Calculated properties

[DFT-PBEsol] Ti solute atom at the Σ3 (111) symmetric tilt grain boundary about [1-10] in fcc Ir, one solute atom per 0.77 nm² (remark: the same calculation in r2SCAN missed its lab check): segregation energy from a substitutional site in bulk Ir (negative if bound) (most stable site) = -0.13 eV
[DFT-r2SCAN] P at the Ir/β-Si3N4 coincidence phase boundary, (111) plane of Ir against (0001) plane of β-Si3N4, most stable interstitial site, one solute atom per 1.60 nm², matched at 25:3 surface cells, rotated by 30°, Si3N4 strained by 3.2% and 3.2% (remark: not checked against measurements; an idealized interface, with no sites tried inside the Si3N4): segregation energy from a substitutional site in bulk Ir (negative if bound) = -2.28 eV
[DFT-r2SCAN] P at the coincidence interface of Ir(111) with Ti-terminated TiN(111), substituting on the most open Ir site, one solute atom per 1.02 nm², matched at 16:13 surface cells, rotated by 13.9°, TiN strained by 0.8% and 0.8% (remark: not checked against measurements; an idealized interface, with no sites tried inside the TiN): segregation energy from a substitutional site in bulk Ir (negative if bound) = -0.39 eV
[RPBE+D4] O-doped Ir(111)/bilayer graphene coincidence interface, one solute atom per 0.83 nm², matched at 13:16 surface cells, rotated by 13.9°, graphene strained by -0.5% and -0.5% (remark: not checked against measurements; an idealized interface, with no sites tried inside the graphene): segregation energy from a substitutional site in bulk Ir (negative if bound) (most stable site) = -4.34 eV
[RPBE] interfacial F in the Ir(111)/bcc-Ta(110) coincidence-lattice supercell, one solute atom per 0.77 nm², matched at 6:5 surface cells, rotated by 19.5°, Ta strained by 0.8% and -1.3% (remark: not checked against measurements; an idealized interface, with no sites tried inside the Ta): segregation energy from a substitutional site in bulk Ir (negative if bound) (most stable site) = -3.01 eV
[DFT-r2SCAN] F at the Ir(111)/α-quartz SiO2(0001) coincidence interface with O-terminated SiO2, most stable interstitial site, one solute atom per 0.83 nm², matched at 13:4 surface cells, rotated by 13.9°, SiO2 strained by -0.4% and -0.4% (remark: not checked against measurements; an idealized interface, with no sites tried inside the SiO2; the partner has distorted; an atom of the other material was displaced): segregation energy from a substitutional site in bulk Ir (negative if bound) = -4.04 eV
[DFT-r2SCAN] O at the coincidence interface of Ir(111) with Si-terminated 3C-SiC(111), most stable interstitial site, one solute atom per 0.77 nm², matched at 4:3 surface cells, rotated by 30°, SiC strained by 1.9% and 1.9% (remark: not checked against measurements; an idealized interface, with no sites tried inside the SiC): segregation energy from a substitutional site in bulk Ir (negative if bound) = -2.44 eV
[DFT-r2SCAN] interfacial Cu in the Ir(111)/Ta-TaN(0001) coincidence interface (Ta-terminated TaN, WC structure type), one solute atom per 1.02 nm², matched at 16:13 surface cells, rotated by 13.9°, TaN strained by 2.7% and 2.7% (remark: not checked against measurements; an idealized interface, with no sites tried inside the TaN): segregation energy from a substitutional site in bulk Ir (negative if bound) (most stable site) = -0.28 eV
[RPBE] F at the Ir/α-Al2O3 coincidence phase boundary, (111) plane of Ir against the Al-terminated (0001) plane of α-Al2O3, one solute atom per 0.77 nm², matched at 3:1 surface cells, rotated by 30°, Al2O3 strained by -1.1% and -1.1% (remark: not checked against measurements; an idealized interface, with no sites tried inside the Al2O3; the cell's two interfaces act on each other across the thin layer): segregation energy from a substitutional site in bulk Ir (negative if bound) (most stable site) = -2.14 eV
[DFT-r2SCAN] Cl at the coincidence interface of Ir(111) with Ti(0001), substituting on the most compressed Ir site, one solute atom per 1.02 nm², matched at 16:13 surface cells, rotated by 13.9°, Ti strained by 2.7% and 2.7% (remark: not checked against measurements; an idealized interface, with no sites tried inside the Ti; the interface's composition is only metastable; a lower structure may exist; a lower, rearranged form isn't counted): segregation energy from a substitutional site in bulk Ir (negative if bound) = -0.54 eV